Calculated properties

## hexagonal PtInGa in P-62m, #189
r²SCAN results
unscreened plasma energy of free electrons: 5.76 eV
least unscreened plasma energy over polarisations: 5.61 eV
lowest plasmon: 14.02 eV
plasmonic quality −ε1/ε2 at 633 nm: 1.0
sunlight absorbed by an opaque piece: 25 %
daylight through a 10 nm film: 28 %

## monoclinic ScZn$_2$Si$_2$ in C2/m, #12
r²SCAN results
reflectance (450 nm): 50 %
reflectance (550 nm): 52 %
reflectance (633 nm): 53 %
reflectance (650 nm): 54 %

## Ca2ZnAl7 in P-4m2
r²SCAN results
states at the Fermi level per eV per atom of its element (Ca 3d): 0.19
states at the Fermi level per eV per atom of its element (Zn 3d): 0.009
states at the Fermi level per eV per atom of its element (Al 3p): 0.18

## high-pressure (VO)$_2$P$_2$O$_7$
r²SCAN+U results
gap slope with pressure: -36.1 meV/GPa
calculated gap slope with log volume: 2.28 eV
calculated least direct gap slope with log volume: 2.24 eV
log moment slope with log volume: 0.26
hydrostatic bulk modulus: 63.2 GPa

## C16H8Ag2F6N2O4 in C2/c
r²SCAN+rVV10 results
electrons per atom (filled shells, N 2p): 3.5
band centre from the valence band top (filled shells, N 2p): -5.14 eV
electrons per atom (filled shells, H 1s): 0.7
band centre from the valence band top (filled shells, H 1s): -5.99 eV
electrons per atom (filled shells, F 2p): 5.1
band centre from the valence band top (filled shells, F 2p): -6.33 eV

## tetragonal ordered YIn$_{0.8}$Ga$_{0.2}$ in P4/mmm, #123
r²SCAN results
reflectance (450 nm): 62 %
reflectance (550 nm): 60 %
reflectance (633 nm): 60 %
reflectance (650 nm): 60 %

## tetragonal ScPt$_4$ZnGa$_2$ in P4/mmm, #123
r²SCAN results
electrons per atom (filled shells, Sc 3d): 1.9
band centre from the Fermi level (filled shells, Sc 3d): -3.35 eV
electrons per atom (filled shells, Pt 5d): 9.1
band centre from the Fermi level (filled shells, Pt 5d): -3.80 eV
electrons per atom (filled shells, Zn 3d): 10
band centre from the Fermi level (filled shells, Zn 3d): -7.72 eV

## Li2CaSn in Fm-3m
r²SCAN results
volume: 20.7 Å³/atom